Calculated properties

## pair of neutral Na and Au atoms in vacuum, lowest-energy state found, with respect to the isolated atoms
scalar-relativistic LDA results
remark: not checked against measurements
interaction energy (0.25 Å apart): 8268.1 eV
interaction energy (0.3 Å apart): 5291.4 eV
interaction energy (0.35 Å apart): 3557.4 eV
interaction energy (0.4 Å apart): 2487.4 eV
interaction energy (0.45 Å apart): 1782.4 eV
interaction energy (0.5 Å apart): 1297.2 eV

## In-Ga-Zn oxide (amorphous, 10:1:1 metal atomic ratio), O atom (neighbours Ga at 1.85 Å (which has 4 O), Zn at 2.17 Å (5 O), In at 2.18 Å (5 O); H at 2.24 Å; 2.24 Å from the defect) at interstitial H (charge 0; as H on metal; nearest metals Zn at 1.8 Å, In at 2.4 Å, Ga at 2.7 Å, In at 3.0 Å and Ga at 3.1 Å)
r2SCAN results
remark: a learned potential made the glass; this form is never the stable one in HSE06
isotropic ¹⁷O hyperfine coupling: -48.0 MHz
principal ¹⁷O hyperfine value (smallest in size): -19.0 MHz
principal ¹⁷O hyperfine value (middle in size): -19.0 MHz
principal ¹⁷O hyperfine value (largest in size): -106 MHz

## ZnTe (F-43m), Sn on Te's site
r²SCAN+rVV10 with HSE06 band edges results
zero phonon line (electron capture at charge 0): 1.37 eV
relaxation energy (electron capture at charge 0): 0.25 eV
mean phonon energy (electron capture at charge 0): 18 meV
lower bound on the Huang Rhys factor (electron capture at charge 0): 13.7
classical barrier to nonradiative capture (electron capture at charge 0): 1.24 eV
emission width at 300 K (electron capture at charge 0): 0.27 eV

## HfSiO4 (I41/amd), Zn on Hf's site
r²SCAN with HSE06 band edges + a polaron self-interaction correction results
remark: a charge may not be stable; such peaks were too low in GaN
emission peak if radiative (electron capture at charge -1): 4.44 eV

## gas-phase reaction AlH(CH3)Cl → Al(CH2)Cl + H2
RPBE//PBE0-D3(BJ) results
remark: not checked against measurements
reaction enthalpy at 298 K: 266.3 kJ/mol

## *Ta(NH₂)Br₃ + *H → *Ta(NH₂)Br₂ + *HBr step over N-terminated ε-phase TaN(101̄1)
r²SCAN+rVV10//rev-vdW-DF2 results
remark: the same calculation in rev-vdW-DF2 missed its lab check; the surface itself rearranges; only an estimate, as no saddle converged
activation barrier from the separately adsorbed reactants: 6.33 eV

## SiFCH₃ adsorbed on Si-terminated t-WSi₂(112)
rev-vdW-DF2 results
remark: this method missed its lab check
formation energy (against CH4(g), SiH4(g), HF(g) and H2(g)): -1.65 eV

## Si–Si bond cleavage in the silicon cluster model Si(SiH₃)F₂-SiH₃ by HF₂⁻ in the presence of NH₄⁺ in aqueous solution, 3 additional explicit water molecules, 1 M preassociated etchant, associative pathway
PBE0-D3(BJ)/SMD//B3LYP-D4 results
remark: this method missed its lab check; no saddle was found, so a constrained structure stands in for it
Gibbs energy of the second transition state relative to the separated reactants (Si-Si breaks, 25 °C): 70.8 kJ/mol
Gibbs energy of the third transition state relative to the separated reactants (Si-F forms and H transfer, 25 °C): 70.1 kJ/mol

## monoclinic (P21/c) ZrO2 with Al on 6.25% of the cation sites and Ta on 6.25% of the cation sites, stress-free, one quasi-random Zr28Al2Ta2O64 cell
r2SCAN results
remark: not checked against measurements
shortest edge of the pseudocubic cell: 5.123 Å
middle edge of the pseudocubic cell: 5.157 Å
longest edge of the pseudocubic cell: 5.338 Å

## antipolar orthorhombic (Pbca) ZrO2 with Ce on 6.25% of the cation sites, clamped to the polar phase's (111) plane at -1% biaxial strain, in its own lowest orientation, one quasi-random Zr30Ce2O64 cell
r²SCAN+rVV10 results
volume per cation site: 33.81 Å³
mean in-plane stress (positive if tensile): -3.2 GPa

## vacancy-compensated Ni-doped Pca2₁ ZrO₂, Ni on 6.25% of cation sites and vacancies on 3.12% of O sites, stress-free, one Zr₃₀Ni₂O₆₂ SQS, monodomain, 1 = long axis, 3 = polarization direction with fluorite as the nonpolar reference
r2SCAN results
remark: not checked against measurements
elastic constant C44: 69 GPa
elastic constant C55: 63 GPa
elastic constant C66: 86 GPa

## amorphous Ga2O3, O atom (neighbours Ga at 1.83 Å (which has 4 O), Ga at 1.92 Å (6 O), Ga at 1.97 Å (5 O); 2.5 Å from the defect) at interstitial H (charge -1; as H on metal; nearest metals Ga at 1.6 Å, Ga at 2.0 Å, Ga at 2.7 Å, Ga at 2.8 Å and Ga at 3.2 Å)
r2SCAN results
remark: not checked against measurements; a learned potential made the glass; usually not the lowest form at this charge; without the cell's charged background, about 0.2 eV higher per unit of positive charge; with the core hole its sign may differ
initial-state O 1s binding-energy shift (relative to its element's mean in the defect-free film): -0.08 eV
initial-state O 1s binding-energy shift (relative to the same atom without the defect): -0.38 eV

## gaseous AlClBr2⁺, doublet, cation of: dibromochloroaluminium
ωB97X-D3(BJ) results
Al-Cl distance: 2.009 Å
Al-Br distance (center to ligand): 2.265 Å
Br-Al-Br angle: 82 degrees
Br-Al-Cl angle: 139 degrees

## In-Ga-Zn oxide (amorphous, 1:1:4 metal atomic ratio), O atom (bonded to 1 In and 3 Zn; 3.06 Å from the defect) at an O vacancy (charge 0; the missing O was bonded to 4 Zn; nearest metals Zn at 1.5 Å, Zn at 1.8 Å, Zn at 1.9 Å, Zn at 2.8 Å and Zn at 3.3 Å)
HSE06 on r²SCAN geometries results
remark: such values missed their lab check; a learned potential made the glass
quadrupole coupling C_Q of ¹⁷O: -2.26 MHz

## gas-phase dissociative ionization e⁻ + Ti(NMe2) → Ti⁺ + NMe2 + 2 e⁻
PBE0-D3(BJ)//ωB97X-D3(BJ) results
remark: not checked against measurements; a ground state's spin is unsure
thermochemical threshold energy at 0 K: 9.52 eV

## the gas-phase dissociative electron attachment e⁻ + MoOCl(OEt) → MoO(OEt)⁻ + Cl
ωB97M-V//ωB97X-D3(BJ) results
remark: not checked against measurements
thermochemical threshold energy at 0 K: 3.32 eV

## low quartz (SiO₂), interstitial fluorine paired with nitrogen incorporated on the oxygen sublattice (Fᵢ–N_O), charge -1, spin 1/2, about C1 symmetry, nucleus: O with 2 Si at 1.59 to 1.72 Å, 2.5 Å from the atom with the most spin
HSE06 results
net p spin on the atom (in its PAW sphere): 0.016 electrons

## dimerized Ge(100)-(2×1) slab with one Ge–OH and one Ge–H bond per dimer (all Ge–OH on the same side of the row), band of the O-H stretch of OH bonded to Ge (3 modes per cell) at the reacting site before the step O-H* + Hf(NEtMe)4 → O-Hf(NEtMe)3* + HNEtMe, lateral cell size 1.3 nm²
r²SCAN+rVV10 results
harmonic wavenumber (intensity-weighted mean): 3759 cm-1
anharmonic wavenumber (Morse estimate): 3571 cm-1
harmonic wavenumber with D in place of H: 2737 cm-1

## clean (0001)-oriented α-Al₂O₃ surface, O atom (bonded to O and Al of the surface) of adsorbed atomic O, θ = 0.73 nm⁻²
r²SCAN+rVV10 results
bond length O-O (to the surface): 1.53 Å
bond length O-Al (to the surface): 1.77 Å
height above the adsorbate-free surface's top heavy atom: 1.3 Å

## zinc blende SiGe (F4̄3m, No. 216), interstitial hydrogen paired with gallium incorporated on the silicon sublattice (Hᵢ–Ga_Si), ordered alloy, q = 0
r2SCAN results
remark: such values missed their lab check; one k-point can split like atoms by about 0.3 eV
initial-state Si 2p binding-energy shift from the perfect crystal (one atom 4.2 Å from the defect's centre): -0.07 eV
initial-state Ge 2p binding-energy shift from the perfect crystal (mean over 2 atoms 4.3 Å from the defect's centre): 0.06 eV
initial-state Si 2p binding-energy shift from the perfect crystal (mean over 2 atoms 4.3 Å from the defect's centre): -0.05 eV

## the reaction Ru(PF3)3* → Ru(PF3)2* + PF3* on Al-terminated RuAl(100)
rev-vdW-DF2 results
remark: the barrier may be too low, as DFT didn't follow the whole path
Ru-P distance in the transition state (breaking bond): 3.42 Å
magnitude of the transition state's imaginary frequency (rigid slab): 39 cm-1
net Bader charge on the adsorbate in the transition state: -2.36 e
zero-point correction to the forward barrier: -0.06 eV

## amorphous InGaZnO₄ with an areal OH density of 6.9 groups/nm², reaction O-H* + O-SiH3* → (O)2SiH2* + H2 (later ligand exchange; following O-H* + SiH3(NiPr2) → O-SiH3* + HNiPr2; the grafted Si is bonded to one O of the surface), 1.16 nm² slab cell
RPBE//r²SCAN+rVV10 results
remark: not checked against measurements; may be largely strain; one patch of a glass that a learned potential made
reaction energy (to the separated products): -0.62 eV
reaction energy (to the adsorbed products, before desorption): -0.56 eV
desorption energy of the gaseous product: -0.05 eV

## adsorbed Sb cluster of size n = 3 on an isolated MoS₂ monolayer with a 1/16 fraction of S vacancies in its top S plane, lowest-energy structure found, unreacted with the surface
PBEsol results
remark: the same calculation in r2SCAN+rVV10 missed its lab check; each separated part has a vacancy of its own; a cluster changed between flat and heaped in this method; the flat form isn't level
binding energy per atom against isolated adatoms (positive if bound): -0.91 eV
energy to detach one atom as an isolated adatom: -0.86 eV

## β-ZrF4(-111), ligand transfer F* + SiHCl(CH3)2 → Cl* + SiHF(CH3)2, which hands Cl to a top Zr atom (originally bonded to 6 F), 1.80 nm² cell
RPBE//r²SCAN+rVV10 results
remark: r2SCAN+rVV10 missed its lab check on barriers; the barrier may be largely the molecule's release from another site
activation barrier (from the adsorbed state): 0.81 eV
transition-state energy (relative to the separated reactants): 1.13 eV
reverse barrier (from the adsorbed products): 0.62 eV
overall barrier (largest rise from any state to a later one, desorption included): 1.13 eV